Calculated properties

We ran r2SCAN+rVV10 on a Mn-on-Ti substitution (Mn_Ti) (11-fold site) in GeSi2Ti6 (space group P31m) (1 in 18) and found that its DOS within ~0.4 eV of E_F is 0.636 states/eV per atom, its spin polarization ratio near the Fermi energy is 10.25 %, its total magnetic moment per cell is 1.871 μ_B and its largest atomic spin magnetic moment is 3.566 μ_B. When a Cr-on-vanadium substitution (Cr_V) in MoTa2V3 (space group R-3m) (1 in 12) is calculated with PBEsol (remark: doubtful: the average over energy may be far from the value at the Fermi level itself, and can even change the other way), the DOS within ~0.4 eV of E_F is 0.638 states/eV per atom. We ran optPBE-vdW on a neutral Sn-site vacancy (V_Sn) (next to 1 Ni, 4 Pd and 4 Sn) in NiPd3Sn6 (space group P2_1/c) (40-atom cell) and found that its DOS within ~0.4 eV of E_F is 0.454 states/eV per atom. When a Cu-on-Co substitution (Cu_Co) in C15 Co2Ti (1 in 16) is calculated with r2SCAN+rVV10, the DOS within ~0.4 eV of E_F is 1.297 states/eV per atom. We ran optB88-vdW on a neutral Al-site vacancy (V_Al) (site 3 of 3) in AgAl6 (space group I4/mmm) (35-atom cell) and found that its DOS within ~0.4 eV of E_F is 0.341 states/eV per atom. We ran PBEsol on a neutral Al-site vacancy (V_Al) in Al2Au4LaZn (space group R-3m) (32-atom cell) and found that its DOS within ~0.4 eV of E_F is 0.395 states/eV per atom. When N2TiV (space group P4/mmm) is calculated with PBEsol+SOC, the DOS within ~0.4 eV of E_F is 0.672 states/eV per atom. When CHf3N4Zr2 (space group C2/m) is calculated with HSE12s, the DOS within ~0.4 eV of E_F is 0.236 states/eV per atom. We ran MS0 on a neutral Zr-on-Hf antisite (Zr_Hf) (next to 4 C and 2 N) in C3Hf5N3Zr (space group Amm2) (24-atom cell) and found that its DOS within ~0.4 eV of E_F is 0.213 states/eV per atom. We ran r2SCAN+SOC on a neutral Al-on-La antisite (Al_La) in AlCLaY2 (space group P4/mmm) (40-atom cell) and found that its DOS within ~0.4 eV of E_F is 0.442 states/eV per atom. We ran PBEsol on Pt7AlGe2 (space group I4/mmm) and found that its DOS within ~0.4 eV of E_F is 0.423 states/eV per atom. We ran r²SCAN on TiCu4 (space group I4/m) and found that its DOS within ~0.4 eV of E_F is 0.534 states/eV per atom. We ran AM05 on InLa2Pt2 (space group P4/mbm) and found that its DOS within ~0.4 eV of E_F is 0.635 states/eV per atom. When a Ca-on-Sr substitution (Ca_Sr) (5-fold site) in Ga5InSr5 (space group P-6m2) (1 in 15) is calculated with OFR2, the DOS within ~0.4 eV of E_F is 0.536 states/eV per atom. We ran PBEsol on a neutral native Ir interstitial (Ir_i) in Ir4La2Si3V (space group P-4m2) (30-atom cell) and found that its DOS within ~0.4 eV of E_F is 0.584 states/eV per atom and its largest atomic spin magnetic moment is 0.000 μ_B. When a neutral native Cu interstitial (Cu_i) in Cu3O2Se2Sr2 (space group I4/mmm) (36-atom cell) is calculated with PBEsol (remark: doubtful: a missing or small moment may come from starting with too little spin, or none), the DOS within ~0.4 eV of E_F is 0.084 states/eV per atom.